Computed values

transition-state theory on optB88-vdW//r2SCAN+rVV10 gives the reaction O-H* + Hf(NEtMe)4 → O-Hf(NEtMe)3* + HNEtMe (Hf(NEtMe)4 = tetrakis(ethylmethylamido)hafnium) at a full inhibitor layer of (dimethylamino)trimethylsilane (bound by SiMe3(NMe2) + H* → SiC3H9* + C2H7N; 2.8 per nm²), less one molecule per cell, on a-SiO₂ slab with 4.1 surface OH per nm² (in-plane cell area 1.45 nm², pressure of the gas 10 Pa) (remark: not checked against measurements; from a constrained structure, not a true saddle; one patch of a glass that a learned potential made; the slab has a lower form; with estimated vibrations) an Arrhenius parameter Ea for the rate constant from the adsorbed state at 250 °C of 0.42 eV, a log10 of the first-order rate constant for reaction of the adsorbed species, in s⁻¹, at 250 °C of 4.6, a log kb (base 10, backward reaction, s⁻¹) at 250 °C of -0.9 and a log10 of the probability of reaction per gas-surface collision at 250 °C of -5.4. r2SCAN+rVV10//rev-vdW-DF2 predicts that N2H4 adsorbed on Ru(0001) precovered with 1.3 (Cp) per nm² (1.59 nm² cell) (remark: the same calculation in rev-vdW-DF2 missed its lab check on clean surfaces; the clean surface's cell may differ in width) has a change in adsorption energy relative to the clean surface (positive = weaker binding) of 0.33 eV. rev-vdW-DF2//r2SCAN+rVV10 gives ZnEt2 adsorbed on bare AlN(10-10) (intact molecule, surface coverage 0.59 nm^-2) (remark: not checked against measurements; at best metastable, as a reacted form is lower in r2SCAN+rVV10) an E_ads (negative for stable adsorption) of -1.90 eV. HSE06 on r2SCAN geometries predicts that an O atom (bonded to 1 In and 2 Zn; 2.84 Å from the defect) at an O vacancy holding one H (charge +1; as H on metal; the missing O was bonded to 1 Ga and 2 Zn; nearest metals Ga at 1.8 Å, Zn at 2.1 Å, Zn at 2.8 Å, In at 3.1 Å and Ga at 3.7 Å) in amorphous InGaZnO4 of low density (4.75 g/cm³) (remark: such values missed their lab check; a learned potential made the glass) has a C_Q(¹⁷O) of 5.40 MHz. r2SCAN-D4//ωB97X-D3(BJ) gives gaseous GaCl2(OiPr) (name: dichloro(isopropoxo)gallium) (remark: not checked against measurements; the ion is at best metastable) an AIE of 9.40 eV. HSE06 (partly with r2SCAN force constants) + T-matrix and Boltzmann transport predicts that a substitutional fluorine impurity (FSi) in diamond cubic silicon (space group Fd3̄m) (charge state +1, off-center F, free-carrier scattering neglected) (remark: the same calculation in r2SCAN missed its lab check on dopants that give free carriers; from a small supercell, whose images affect the defect strongly; rough, as an atom is too loosely held to be harmonic; rough, as it relaxed to another structure than r2SCAN's; that move may be an artifact of one k-point; rough, as its distortion may be an artifact of one k-point) has a defect density required to reduce the lattice thermal conductivity by 10% at 300 K of 4.8e+17 cm⁻³ and a defect density required to reduce the lattice thermal conductivity by 50% at 300 K of 1.2e+19 cm⁻³. PBEsol + Landauer transport predicts that the Σ59 (553)[1-10] symmetric tilt grain boundary in bcc Mo (remark: the same calculation in r2SCAN missed its lab check) has a RA product of 0.902 fΩ m², a mean electron reflectivity of 52.9 % and a Landauer conductance divided by cross-sectional area of 0.5860 ×10¹⁵ S/m². rev-vdW-DF2 gives Ta adatom on free-standing O-doped 1H-TaS₂ monolayer (one upper-face S replaced by O) (transition state for permeation through the layer) a shortest Ta-Ta distance of 2.76 Å and a sheet deformation energy of 7.05 eV. HSE06 on r2SCAN geometries gives an In atom (bonded to 5 O at 2.11 to 2.29 Å) in amorphous ternary oxide containing indium and zinc in a mole ratio of 1 to 5 (quenched, defect-free, sample ID 2) (remark: such values missed their lab check, which had only other elements; a learned potential made the glass) an indium-115 quadrupolar coupling C_Q of 170 MHz. DFT-r2SCAN gives interstitial Ru in zinc-blende GaAs (space group F-43m) (in its lowest form at each charge) an algebraically smallest eigenvalue of Pij, the elastic dipole tensor, in the +1 charge state with EF at the valence-band edge (positive if the crystal expands) of 1.6 eV, an intermediate principal value of the elastic dipole tensor (positive = expansive) for charge state +1, Fermi level at the VBM of 1.6 eV and a largest elastic dipole eigenvalue at charge +1, Fermi energy at the valence-band maximum (positive if the lattice expands) of 7.3 eV. ωB97M-V//ωB97X-D3(BJ) predicts that the gas-phase dissociative ionization e⁻ + Mg(NEt2)(OH) → Mg(OH)⁺ + NEt2 + 2 e⁻ (remark: not checked against measurements) has a thermochemical threshold at 0 K of 10.37 eV. transition-state theory on PBEsol gives a single Cu adatom on the Cu_0.75Ru_0.25 surface alloy on Cu(111) (alloyed in the top layer only) (remark: not checked against measurements; the added element's arrangement is assumed; only a scale, as the barrier is under 3 kT) a site-to-site jump frequency per path along the easiest direction at 400 °C of 2.2e+11 s⁻¹. scalar-relativistic Hartree-Fock gives the copper–tantalum neutral-atom pair in isolation (zero of energy at infinitely separated atoms, lowest electronic state obtained) (remark: not checked against measurements) a pair interaction energy at an interatomic distance of 0.35 Å of 7516.1 eV, a pair interaction energy at an interatomic distance of 0.4 Å of 5050.7 eV, a pair interaction energy at an interatomic distance of 0.45 Å of 3519.4 eV, a pair interaction energy at an interatomic distance of 0.5 Å of 2520.4 eV, a pair interaction energy at an interatomic distance of 0.6 Å of 1348.3 eV and a pair interaction energy at an interatomic distance of 0.7 Å of 728.2 eV. HISS gives a substitutional fluorine impurity (F_O) in amorphous In-Ga-Zn-O of composition In:Ga:Zn = 5:1:6 (fourfold O site in the pristine host, with Ga at 1.90 Å, Zn at 1.97 and 2.12 Å, and In at 2.11 Å) (remark: a learned potential made the glass; not checked against measurements; one site in one model; includes a lasting rearrangement of the glass) a (+/-) charge transition level below the CBM of -0.99 eV. RPBE gives Co at the Σ5 (210)[001] symmetric tilt grain boundary in bcc Nb (one solute atom per 0.98 nm²) (remark: only its sign in r2SCAN was checked against measurements; the two sides sheared, so it depends on the coverage) a free-surface minus interface segregation energy per solute atom (Rice-Wang, negative = embrittling), with the solute at its as-cleaved surface site of 0.60 eV. DFT-HSE06 predicts that the boron–vacancy pair (BC–VC) in cubic diamond (carbon) (most stable geometry for each charge state) (remark: it may have changed its form) has a change in defect formation energy at -2% biaxial strain in the (001) plane, most favorable orientation, charge state 0 of -24 meV. PBEsol at r2SCAN's lattice predicts that the magnesium–vacancy complex (MgSi–VN) in β-silicon nitride (charge -1, Cs symmetry, local vibrational mode: the highest of 2, mostly of atoms other than the defect's Mg) has a harmonic vibrational wavenumber of 1180 1/cm. ωB97M-V//ωB97X-D3(BJ) predicts that the gas-phase dissociative electron attachment e⁻ + BEt → B⁻ + C2H5 (remark: not checked against measurements) has a thermochemical threshold at 0 K of 3.51 eV. ωB97M-V//PBE0-D3(BJ) predicts that the gas-phase reaction MoCl6 + NH3 → MoCl5(NH2) + HCl (remark: not checked against measurements) has a molar enthalpy of reaction, Δ_rH_m, at 298 K of -17.6 kJ mol⁻¹, a reaction Gibbs free energy at 298 K and 1 bar of -23 kJ mol⁻¹, a reaction Gibbs free energy at 500 K and 1 bar of -27 kJ mol⁻¹ and a reaction Gibbs free energy at 700 K and 1 bar of -32 kJ mol⁻¹. RPBE//r2SCAN+rVV10 predicts that the reaction Al(CH3)* + 2 F* → Al vacancy + AlF2(CH3)(g) at a top Al atom (originally bonded to 5 F) on (112̄0) surface of α-AlF₃ (lateral cell area of 1.39 nm²) (remark: not checked against measurements) has an etch product desorption energy of 2.02 eV. HSE06-D3(BJ)//r2SCAN+rVV10 predicts that the reaction O-H* + MoCl5 → O-MoCl4* + HCl at a full inhibitor layer of (dimethylamino)trimethylsilane (bound by SiMe3(NMe2) + H* → SiC3H9* + C2H7N; 2.5 per nm²), less one molecule per cell, on a-HfO₂ slab with 6.7 surface OH per nm² (lateral cell area: 1.19 nm²) (remark: not checked against measurements; from a constrained structure, not a true saddle; one patch of a glass that a learned potential made; the true top may be higher) has an ETS relative to the separated reactants of -0.43 eV, a surface reaction barrier starting from the adsorbed state of 2.18 eV and a ΔETS, inhibited minus uninhibited surface, each at its best site of 1.93 eV. scalar-relativistic r2SCAN gives the neon–arsenic neutral-atom pair in isolation (best candidate found for the electronic ground state) an energy separation of the two lowest-lying electronic configurations found at an internuclear distance of 0.25 Å of 0.33 eV, an energy separation of the two lowest-lying electronic configurations found at an internuclear distance of 0.3 Å of 0.49 eV, an energy separation of the two lowest-lying electronic configurations found at an internuclear distance of 0.45 Å of 0.64 eV, an energy separation of the two lowest-lying electronic configurations found at an internuclear distance of 1.8 Å of 0.20 eV and an energy separation of the two lowest-lying electronic configurations found at an internuclear distance of 2 Å of 0.53 eV. r2SCAN molecular dynamics predicts that one impact of a neutral 4 eV Xe atom on bare (111) face of Pt (incidence angle 45° from the surface normal, impact parameters 1.37 and 0.74 Å to two top-layer Pt atoms, slab at 0 K, depth measured from the topmost host atom, positive inward) (remark: one trajectory, not a mean) has a projectile depth at 1.3 fs of -4.39 Å, a projectile depth at 27.2 fs of -3.93 Å, a projectile depth at 53.7 fs of -3.47 Å, a projectile depth at 80.2 fs of -3.00 Å, a projectile depth at 107.3 fs of -2.55 Å and a projectile depth at 136.3 fs of -2.18 Å. scalar-relativistic r2SCAN gives the lithium–calcium neutral-atom pair in isolation (lowest electronic state found, positive when Ca carries the partial positive charge) a μ(R = 0.3 Å) of 0.76 D, a μ(R = 0.35 Å) of 0.69 D, a μ(R = 0.4 Å) of 0.70 D, a μ(R = 0.45 Å) of 0.78 D, a μ(R = 0.5 Å) of 0.86 D and a μ(R = 0.6 Å) of 0.97 D.